LiInF₄ [Pbcn] / r²SCAN / magnetic moment: 0.0 μB/atom
NiBO3 [R-3] / r²SCAN / magnetic moment: 0.2 μB/atom
Sc₂Ge₂S₅ [P3̄m1] / r²SCAN+rVV10 / magnetic moment: 0.0 μB/atom
Mn₂SnN₃ [Cmc2₁] / r²SCAN / magnetic moment: 0.0 μB/atom
ordered CdI₁.₅Br₀.₅ [Cmc2₁] / HSE06 / magnetic moment: 0.0 μB/atom
Na₂IrN [Cmcm] / r²SCANh / magnetic moment: 0.0 μB/atom
MnFeCrO₄ [Imma] / r²SCAN+U / magnetic moment: 0.4 μB/atom [measured: MnFeCrO4 (spinel, Fd-3m): saturation moment per atom = 0.03 μB]
CsSm₂CuSe₄ [Cmcm] / r²SCAN+rVV10 (remark: 4f moments left out) / magnetic moment: 0.0 μB/atom
Ca6HgSn2Te9 [P-31m] / r²SCAN / magnetic moment: 0.0 μB/atom
Ta₂V₃Si [P6₃/mmc] / r²SCAN / magnetic moment: 0.0 μB/atom
palladium cobalt oxide (CoPdO₂) [C2/m] / r²SCAN+U / magnetic moment: 0.0 μB/atom
Ca₂MgSn₃Te₆ [P3̄m1] / HSE06+D3 / magnetic moment: 0.0 μB/atom
La₂CePN₅ [P4/ncc] / r²SCAN / magnetic moment: 0.0 μB/atom
Pb₂Hf₂Ge₁₁O₃₀ [C2/m] / r²SCAN+rVV10 / magnetic moment: 0.0 μB/atom
Mo₃₂O₄₇ [C2] / r²SCAN+U / magnetic moment: 0.0 μB/atom
La₅Si₄ [P4₁2₁2] / PBEsol / magnetic moment: 0.0 μB/atom